DFT results

| Formula | Case | Method | Remark | Result |
|---|---|---|---|---|
| bare (0001) surface of α-Al₂O₃ | ordered monolayer of the alcohol C10H5F17O (R-OH → RO* + H*, R = 1H,1H,2H,2H-perfluorodecyl, H* on a surface anion) | r2SCAN+rVV10 on rev-vdW-DF2 geometries | this kind of calculation missed its lab check; at one density or more, a surface atom has sunk, which raises the work function, and another form may be as low | surface coverage that minimizes the energy per molecule (out of 2.04, 2.56 and 3.41) 2.04 molecules/nm² |
| gaseous ZnCl(NSi2H6) | name: chloro(disilylamido)zinc | ωB97X-D3(BJ) | - | Zn–Cl interatomic distance 2.086 Å; Zn–N interatomic distance 1.817 Å; ∠Cl–Zn–N 180 deg |
| TaN(001)–amorphous HfO₂–TaN(001) junction | O atom (bonded to 3 Hf at 1.99 to 2.52 Å; 4.1 Å into the amorphous HfO2 from the electrode's outer plane) in a stack | PBEsol ΔSCF on r2SCAN geometries | atoms' shifts narrowly missed their lab check; one small model of the interface; the shift's zero is unsure by a few tenths of an eV | O 1s core-level shift with respect to the mean binding energy in a-HfO₂ 3–5.5 Å from the metal -0.28 eV; initial-state component of the O 1s BE shift (vs. mean BE 3–5.5 Å from the metal in a-HfO₂) -0.30 eV; O 1s binding-energy shift due to final-state effects (reference: average line in amorphous HfO₂, 3 to 5.5 Å from the metal) 0.02 eV |
| second transition state (TS2) on the pathway in which OH⁻ attacks Si(OH)₃-OSiH₃ (a cluster representing SiO₂) in water and breaks its Si–O bond | 1 further explicit water, etchant at 1 mol/L, associative path; at this point: Si-O breaks | B3LYP-D4/C-PCM | - | Si–O_LG distance (LG: leaving group) 2.258 Å; imaginary frequency magnitude 187 cm^-1 |
| aqueous conversion of [RuF2(OH)2(H2O)2] (octahedral, triplet) to [RuF2(OH)2(H2O)2] (octahedral, singlet) | - | r2SCAN-D4/SMD//B3LYP-D4 with no outer waters | not checked against measurements | standard Gibbs free energy change at 25 °C 53.9 kJ mol⁻¹ |
| gas-phase ion-pair formation e⁻ + Me2NNH2 → CH3N(CH2)NH2⁺ + H⁻ + e⁻ | parent molecule: 1,1-dimethylhydrazine | ωB97M-V//ωB97X-D3(BJ) | not checked against measurements | Eth (thermochemical, 0 K) 8.74 eV |
| reaction 1/2 [IrCl3]2(g) + 3/2 H2(g) → Ir(s) + 3 HCl(g) | - | ωB97M-V with measured sublimation enthalpies | this method missed its lab check | enthalpy of reaction at 298 K -2.50 eV |
| Mo(110), with half a layer of O in threefold hollows (2×1) | surface Mo atom (bonded to H, O and 10 Mo; 1.2 Å below the adsorbate-free surface's top heavy atom) beside reacted MeSH (split into CH3S (on Mo) and H (on Mo)), coverage 0.89 per nm² | r2SCAN on r2SCAN+rVV10 geometries | other products may be lower | net Bader charge of the molybdenum atom in the ground state 0.47 e; final-state Bader charge of Mo, including the core-hole charge 0.02 e |
| In₂O₃(111) (bixbyite, hydroxylated, bridging OH: 3.4 nm⁻²) | surface O atom (bonded to H and 2 In; level with the surface's top heavy atom; one of 3 alike) | PBEsol ΔSCF on r2SCAN+rVV10 geometries | - | O 1s binding energy (referenced to the vacuum level, calibrated to one measured line) 535.41 eV; O 1s CLS relative to the substrate component 1.35 eV |
| an isolated pair of neutral Y and La atoms | lowest electronic state found, relative to the separate atoms | scalar-relativistic LDA | not checked against measurements | interatomic potential at 2.4 Å -2.555 eV |
| amorphous In-Ga-Zn oxide (In:Ga:Zn = 5:1:6) | O atom (bonded to 3 In and 1 Zn; 3.24 Å from the defect) at an O vacancy holding one H (charge -1; as H on metal; the missing O was bonded to 1 In, 1 Ga and 1 Zn; nearest metals In at 1.7 Å, In at 2.0 Å, In at 2.3 Å, Zn at 2.3 Å and Zn at 3.7 Å) | HSE06 on r2SCAN geometries | such values missed their lab check; a learned potential made the glass; the structure isn't a minimum in HSE06; metals trap two of the electrons, and in HSE06 such forms are almost never as stable as charge +1 | electric quadrupole coupling constant C_Q of the O-17 nucleus -2.62 MHz |
| In-Ga-Zn oxide (amorphous, 3:2:1 metal atomic ratio) | O atom (neighbours Ga at 1.89 Å (which has 4 O), In at 2.10 Å (5 O), In at 2.13 Å (4 O); 2.52 Å from the defect) at interstitial H (charge -1; as H on metal; nearest metals Zn at 1.8 Å, In at 1.9 Å, Ga at 2.9 Å, Zn at 3.1 Å and In at 3.1 Å) | r2SCAN ΔSCF | not checked against measurements; a learned potential made the glass; usually not the lowest form at this charge; without the cell's charged background, about 0.2 eV higher per unit of positive charge | O 1s core-level binding energy shift relative to the O average in the defect-free film -0.25 eV |
| amorphous InGaZnO4 of low density (5.24 g/cm³) | Ga atom (bonded to 4 O; 3.69 Å from the defect) at interstitial H (charge -1; as H on metal; nearest metals Ga at 1.6 Å, Zn at 1.7 Å, In at 3.3 Å, Ga at 3.4 Å and In at 3.4 Å) | LAK on r2SCAN geometries | such values missed their lab check; a learned potential made the glass; usually not the lowest form at this charge | C_Q(⁷¹Ga) -15.5 MHz |
| pseudomorphic rhodium on silver (100) | - | r2SCAN+rVV10 | - | ε∥ vs. own fcc (100) (+ tensile, − compressive) 7.6 %; ε∥ relative to bcc (100) at the same atomic volume (+ tensile, − compressive) -4.1 % |
| Mo(NH₃)Cl* decomposition to Mo(NH₃)* + Cl* over Mo/N-terminated β-Mo₂N(001) | - | rev-vdW-DF2 | - | Mo-Cl bond length in the transition state (breaking bond) 3.24 Å; abs(ν_imag) at the TS, rigid slab 45 cm^-1; net Bader charge of the adsorbate at the transition state -0.33 e; ZPE correction to the forward barrier -0.01 eV |
| a-HfO₂ with 6.7 F/nm² | reaction Hf* + 4 F* + 4 Sn(acac)2(g) → Hf vacancy + Hf(acac)4(g) + 4 SnF(acac)(g) at a top Hf atom (originally bonded to 5 F and 1 O), in-plane supercell area: 1.19 nm2 | RPBE//r2SCAN+rVV10 | r2SCAN+rVV10 missed its lab check on which materials etch; one patch of a glass that a learned potential made; the surface is metastable, as it has a lower form | overall reaction energy, normalized per atom removed 1.14 eV |